Ge(110) surface with each topmost Ge atom bonded to one F atom, etch step (*Ge)(*GeF)GeF2 + HCl(g) → (*Ge)GeClF2 + *GeHF (HCl breaking the Ge-Ge chain bond; once the site has reacted with 1 F2), lateral cell size: 1.36 nm² by RPBE//r2SCAN+rVV10 (remark: r2SCAN+rVV10 missed its lab check on barriers) => activation barrier relative to the adsorbed reactants 1.30 eV, transition-state energy relative to the separated reactants 1.33 eV, backward activation energy Ea,b 0.69 eV